When H3O⁺-assisted cleavage of the Si–O bond by H3PO4 in water for the Si(OH)3-OSi(OH)3 cluster model of SiO2 (3 more waters included explicitly, 1 mol dm⁻³ etchant with its components already associated, proceeds associatively) is calculated with PBE0-D3(BJ)/SMD//B3LYP-D4 (remark: this method missed its lab check), the G(reactant complex) − G(separated reactants) at 25 °C is 6.4 kJ mol⁻¹, the G_rel of the Si–O bond-forming, H-transfer transition state TS1 (25 °C, zero at separated reactants) is 61.5 kJ mol⁻¹, the ΔG(INT) vs. separated reactants (adduct, 25 °C) is 35.3 kJ mol⁻¹, the ΔG(separated reactants → TS2) for Si–O bond cleavage with 2 transfers of H at 25 °C is 64.1 kJ mol⁻¹ and the ΔGPC relative to isolated reactants (T = 25 °C) is 24.6 kJ mol⁻¹.
We ran ωB97M-V/C-PCM//B3LYP-D4 on Si-O bond breaking by HF(aq) in SiO2 modeled as a Si(OH)3-OSi(OH)3 cluster (explicit solvation by 6 further H2O, 1 mol dm⁻³ etchant, by an associative mechanism) (remark: this method missed its lab check) and found that its G(reactant complex) − G(separated reactants) at 25 °C is 14.7 kJ mol⁻¹, its first transition-state free energy referenced to the reactants at infinite separation (silicon–fluorine bond formation, 25 °C) is 55.5 kJ mol⁻¹, its G(first intermediate, adduct) − G(separated reactants) at 25 °C is 36.2 kJ mol⁻¹, its Gibbs energy ΔG of transition state 2 (transfer of hydrogen) relative to the infinitely separated reactants at 25 °C is 34.8 kJ mol⁻¹, its Gibbs energy ΔG of the 2nd intermediate (addition complex) relative to the infinitely separated reactants at 25 °C is 31.1 kJ mol⁻¹ and its ΔG‡ for Si-O bond cleavage via TS3 measured from the separated reactants at 25 °C is 32.2 kJ mol⁻¹.
When aqueous H2O2–F⁻ oxidation of the Si–Si bond of SiH2(OH)–SiH3 as a molecular model of silicon (3 extra explicit H2O, preassociated etchant at 1 mol/L, multistep oxidation) is calculated with DLPNO-CCSD(T)/CBS//B3LYP-D4 plus ωB97M-V/SMD solvation (remark: this method missed its lab check), the G(reactant complex) − G(separated reactants) at 25 °C is 13.4 kJ mol⁻¹, the G(first intermediate, adduct) − G(separated reactants) at 25 °C is 43.2 kJ mol⁻¹, the Gibbs energy ΔG at 25 °C of transition state 2 (2 hydrogen transfers) referenced to infinitely separated reactants is 58.4 kJ mol⁻¹, the Gibbs energy ΔG of the 2nd intermediate (addition complex) relative to the infinitely separated reactants at 25 °C is 41.7 kJ mol⁻¹, the G_rel(TS3) referenced to separated reactants, Si-O bond making, Si-Si and O-O bond breaking plus H transfer, 25 °C is 55.4 kJ mol⁻¹ and the ΔGPC relative to isolated reactants (T = 25 °C) is -529.8 kJ mol⁻¹.
We ran ωB97M-V/C-PCM//B3LYP-D4 on Si-N bond breaking by H2O (aqueous, Si3N4 cluster model SiF3-N(SiH3)2) (associative pathway in pure water, 2 extra explicit H2O) (remark: this method missed its lab check) and found that its G(reactant complex) − G(separated reactants) at 25 °C is 28.0 kJ mol⁻¹, its first transition-state free energy referenced to the reactants at infinite separation (silicon–oxygen bond formation, 25 °C) is 28.8 kJ mol⁻¹, its G(first intermediate, adduct) − G(separated reactants) at 25 °C is 12.6 kJ mol⁻¹, its G(TS2) − ΣG(isolated reactants) for the Si–O bond-forming step at 25 °C is 46.0 kJ mol⁻¹, its Gibbs energy ΔG of the 2nd intermediate (addition complex) relative to the infinitely separated reactants at 25 °C is 35.2 kJ mol⁻¹ and its free energy of the third transition state (Si-O bond breaking with hydrogen transfer) with respect to the isolated reactants at 25 °C is 43.7 kJ mol⁻¹.
We ran ωB97M-V/C-PCM//B3LYP-D4 on Al–O bond cleavage in AlF2(H2O)-OAl(OH)2(H2O) (a cluster model of Al2O3) by HF2⁻ in aqueous solution (plus 3 explicit H2O, etchant conc. 1 M, route beginning with attachment of the incoming group to the metal) (remark: this method missed its lab check; includes the metal's uptake of water; the metal may hold too few waters; forms with a further bridge, which can be much lower, were left out) and found that its G(reactant complex) − G(separated reactants) at 25 °C is -57.2 kJ mol⁻¹, its Gibbs energy change at 25 °C on going from the separated reactants to transition state 1 (Al-F formation accompanied by 2 H transfers) is -22.1 kJ mol⁻¹ and its ΔG of the second intermediate vs. separated reactants (bond intact, new ligand other than H2O on the metal, 25 °C) is -89.0 kJ mol⁻¹.
We ran ωB97M-V/C-PCM//B3LYP-D4 on H3O⁺-assisted Si–C bond cleavage by HF in the low-k organosilicate cluster model Si(OH)2F-CH3 in aqueous solution (3 more waters included explicitly, 1 mol dm⁻³ etchant with its components already associated, proceeds associatively) (remark: this method missed its lab check) and found that its G(reactant complex) − G(separated reactants) at 25 °C is 28.1 kJ mol⁻¹, its G_rel of the Si–F bond-forming, H-transfer transition state TS1 (25 °C, zero at separated reactants) is 69.2 kJ mol⁻¹, its ΔG(INT) vs. separated reactants (adduct, 25 °C) is 49.2 kJ mol⁻¹, its Gibbs energy of the Si–C cleavage/H-transfer transition state (TS2) at 25 °C measured from the reactants at infinite separation is 156.8 kJ mol⁻¹ and its ΔGPC relative to isolated reactants (T = 25 °C) is -79.3 kJ mol⁻¹.
When the Ge–Si bond oxidation reaction between Ge(OH)3-SiH3 (cluster representation of SiGe) and the aqueous H2O2/NH3 system (3 extra explicit H2O, preassociated etchant at 1 mol/L, multistep oxidation) is calculated with r2SCAN-D4/SMD//B3LYP-D4 (remark: this method missed its lab check), the G(reactant complex) − G(separated reactants) at 25 °C is 12.2 kJ mol⁻¹, the first transition-state free energy referenced to the reactants at infinite separation (silicon–oxygen bond formation, 25 °C) is 32.5 kJ mol⁻¹, the ΔG(IM1) vs. separated reactants (bond intact, 25 °C) is 14.6 kJ mol⁻¹, the Gibbs free energy of the second intermediate (bond cleaved, nothing in its place) relative to the separated reactants at 25 °C is -25.1 kJ mol⁻¹, the Gibbs energy of the third transition state relative to the separated reactants (Ge-O forms, O-O breaks and 2 H transfers, 25 °C) is -5.0 kJ/mol and the ΔGPC relative to isolated reactants (T = 25 °C) is -433.7 kJ mol⁻¹.
We ran r2SCAN-D4/SMD//B3LYP-D4 on H2O2/HCl oxidation of the Ge-H bond in the SiGe cluster model GeH(SiH3)2-H, in water (one-step oxidation by 1 molar preassociated etchant with 3 added explicit waters) (remark: this method missed its lab check) and found that its G(reactant complex) − G(separated reactants) at 25 °C is 30.2 kJ mol⁻¹, its Gibbs energy of activation Δ‡G at 25 °C referenced to the separated reactants (Ge–O and H–O bond making, Ge–H and O–O bond breaking) is 75.9 kJ mol⁻¹ and its ΔGPC relative to isolated reactants (T = 25 °C) is -350.9 kJ mol⁻¹.